First-principles data

Calculations on a surface Ir atom (bonded to 9 Ir, and to O of the adsorbate; 1.2 Å below the adsorbate-free surface's top heavy atom) beside intact adsorbed SiMe3(OH) on Ir(111)-(2×2) with 0.25 ML of O in fcc sites (0.98 nm⁻² coverage) with r²SCAN on r²SCAN+rVV10 geometries yield a ground-state Bader charge of Ir of 0.14 e and a Q_Bader of Ir (final state, incl. core-hole charge) of -0.03 e.
Calculations on Ir migration by the interstitial mechanism in NbC (Fm-3m) with DFT-r2SCAN yield a Bader charge on Ir in the most stable configuration of -1.17 e, a local magnetic moment on Ir in the most stable configuration of 0 μB, a defect-induced volume change upon relaxation, lowest-energy state of 21.5 Å^3, a nearest iridium-carbon separation in the lowest-energy state of 2.07 Å and a nearest iridium-niobium separation in the lowest-energy state of 2.45 Å.
Calculations on an extra Ir atom in amorphous La2Si2O7 (charge +1, mean over cells) with DFT-r2SCAN (remark: a learned potential made the glass) yield a Bader atomic charge of Ir at the migration starting point of 0.47 e, a net spin moment at the initial site of the migration path of 0.0 μB, a nearest-neighbor distance of Ir in the initial state of migration of 2.04 Å and a network deformation energy of the glass in the initial configuration of the diffusion hop of 1.56 eV.
With DFT-r2SCAN, we obtain for Ir migration by the vacancy mechanism in NiAl (Pm-3m) (starting from Ir on Al's site and a vacancy of Al, whose lowest pair has Ir moved to Ni's site) a Bader charge on Ir in the most stable configuration of -2.87 e, a local magnetic moment on Ir in the most stable configuration of 0 μB, a defect-induced volume change upon relaxation, lowest-energy state of -4.8 Å^3, a nearest iridium-aluminum separation in the lowest-energy state of 2.48 Å and a nearest iridium-nickel separation in the lowest-energy state of 2.57 Å.